At the transition-state theory on r2SCAN+rVV10 (no better than guessing on published processes) level, the initial uptake of tricarbonyl(trimethylenemethane)ruthenium after the inhibitor butanal (100 Pa; a full layer wherever it stays) on bare Ru(0001) as against amorphous HfO2 with 6.7 × 10¹⁴ OH/cm² (precursor supplied at 10 Pa) (remark: this method missed its lab check on sticking probabilities; first steps on ideal surfaces, not a film's selectivity; one patch of a glass that a learned potential made; the limits are for a further step that takes 1 s or no time; this approach missed its lab check on selectivity; uptake on HfO2 is rough; uptake on Ru(0001) may be too high) shows a lower limit of log10 r_uptake(Ru(0001)) − log10 r_uptake(HfO2) at 150 °C of -0.9, a lower limit of log10 r_uptake(Ru(0001)) − log10 r_uptake(HfO2) at 250 °C of -0.7, a lower limit of log10 r_uptake(Ru(0001)) − log10 r_uptake(HfO2) at 350 °C of -0.5, a maximum log10 ratio of uptake rates, Ru(0001) over HfO2, at 150 °C (upper bound) of 0.8, a maximum log10 ratio of uptake rates, Ru(0001) over HfO2, at 250 °C (upper bound) of 2.2 and a maximum log10 ratio of uptake rates, Ru(0001) over HfO2, at 350 °C (upper bound) of 1.7.